First-principles data

compound	symmetry	method	calculated density [g/cm^3]	ΔE vs. competing phases [meV per atom]	cohesion energy [eV per atom]
LaAgTeS	#166	r2SCAN+rVV10	6.09	14	4.73